- ordered Si0.5Ge0.25Sn0.25 [P-4m2, #115], phosphorus on the germanium site, 1 in 8: DFT (PBEsol) substitution energy 0.5 eV
- PtIrGe2 [Pmn2_1, #31]: r2SCAN+rVV10 volume 16 Å³ per atom
- SnSi3C4 [P-43m], Ga substituting for Sn, 1 in 8: MACE-MPA-0 (machine-learned potential) substitution energy -1.7 eV
- IrAg [P4/mmm, #123]: r2SCAN meta-GGA (remark: doubtful) magnetic moment 0.5 μB per atom
- (11-20) AlGa2InAs4 surface [R3m, #160], 10.3 Å film: DFT (PBE) mean distance to the nearest neighbour 2.496 Å, distance between the film's outermost nuclei 9.266 Å, shortest distance between two atoms 2.445 Å
- LiGeSiN3 [Cm, #8]: PET-OMAD-S (machine-learned potential) shear modulus (Hill average) 99.34 GPa, Young's modulus (Hill average) 240.3 GPa, highest zone-centre vibration of the computed cell 1031 cm⁻¹, Poisson's ratio (Hill average) 0.210, longitudinal speed of sound in a polycrystal 8.240 km/s, transverse speed of sound in a polycrystal 4.995 km/s
- Co3B [Pnma], (001) surface, 10.9 Å film: r2SCAN+rVV10 density of states within about 0.2 eV of the Fermi level 0.729 states/eV per atom, spin polarisation near the Fermi level -56.56 %, largest spin moment on one atom 1.820 μB
- HfO2 [P42/nmc], (100) surface, 7.2 Å film: HSE06@PBE electron affinity 1.5 eV; vs experiment: HfO2 (phase not stated): electron affinity = 2.5 eV